Calculated properties

cubic elemental tantalum in Im-3m, #229, Cr hopping between interstitial positions
functional: r²SCAN
remark: this method missed its lab check
maximum saddle-point energy along the path, referenced to the guest atom on a substitutional site: 3.44 eV